1. alpha-Li2IrO3 in C2/m, (010) surface, 12.6 Å film: r2SCAN+rVV10 surface energy σ 2.89 J m-2
2. Co2PtCu4Al3 in P3m1, No. 156, neutral Co-site vacancy (11-fold site), 30-atom host supercell: r2SCAN meta-GGA density of states within about 0.4 eV of the Fermi energy 0.456 states/eV per atom, spin polarisation in the vicinity of the Fermi level -22.98 %, total spin moment m_s of the cell 8.524 μ_B, maximum site-projected spin moment 1.859 μ_B
3. Mg2Sc3Ag in P4/mmm, No. 123: HSE12 density of states within about 0.4 eV of the Fermi energy 0.580 states/eV per atom
4. TiNi3Zn2 (10-10) in P-3m1, No. 164, d_slab = 3.5 Å: r2SCAN+rVV10 workfunction 3.76 eV
5. Au5AgZn4 in P4/mmm, No. 123: HSE06 hybrid DFT theoretical VBM–CBM gap 0.00 eV
6. Ti5Pt5Ge3Si2 in Imm2, No. 44, neutral Pt-site vacancy (site 2 of 3), 30-atom supercell, referenced to the pure elements: r2SCAN meta-GGA defect formation enthalpy ΔH_f 3.60 eV
7. CsYIn2Cl6 in R3, No. 146, neutral In-site vacancy (site 1 of 2), 30-atom supercell, referenced to the pure elements: r2SCAN meta-GGA defect formation enthalpy ΔH_f 1.30 eV
8. AgSnBi in R-3m, No. 166: DFT-LDA density of states within about 0.2 eV of the Fermi energy 0.292 states/eV per atom
9. alpha-Sn in Fd-3m, No. 227, substitutional Re, 1 in every 32 substituted: HSE06 hybrid DFT substitution energy 4.13 eV
10. HfRhPdSn (110) in F-43m, No. 216, d_slab = 4.6 Å: r2SCAN meta-GGA mean nearest-neighbour (NN) spacing 2.617 Å, film thickness measured between the outermost atomic centers 2.580 Å, shortest interatomic distance 2.512 Å
11. Sc3Hf2N4 (001) in C2/m, No. 12, d_slab = 20.2 Å: HISS (remark: doubtful: it includes the strain energy of another functional's geometry) surface energy σ 2.16 J m-2
12. CaTiF6 in Fm-3m, (110) surface, 11.6 Å film: HSE12s E_vac − E_VBM 10.89 eV
13. MgTi2O4 spinel in Fd-3m, No. 227, Ni incorporated on the Ti sublattice, doped with 25% nickel: HSE06 hybrid DFT density of states within about 0.4 eV of the Fermi energy 0.082 states/eV per atom, spin polarisation in the vicinity of the Fermi level 99.99 %, total spin moment m_s of the cell 4 μ_B, maximum site-projected spin moment 1.730 μ_B
14. Y2CSe in P63/mmc, Cl substituting for Se, 1 in 8: r2SCAN+rVV10 theoretical largest gap near E_F 0.265 eV, theoretical energy separation between the highest filled and lowest empty states 0.000 eV
15. Ta2WMn in Fm-3m, No. 225, Cr incorporated on the W sublattice, doped with 25% chromium: r2SCAN meta-GGA lattice constant a 6.253 Å, mean dopant–neighbour distance over the 8 closest atoms 2.679 Å, volume change per atom -1.860 %
16. infinite-layer SrCuO2 in P4/mmm, Ge substituting for Cu, 1 in 8: r2SCAN meta-GGA density of states within about 0.4 eV of the Fermi energy 0.138 states/eV per atom